Simulation summary

Calculations on tetragonal magnesium zinc oxide MgZnO$_2$ (P-4m2, no. 115) (1.5 GPa) with DFT-PBEsol yield a V/N of 12 Å^3/atom.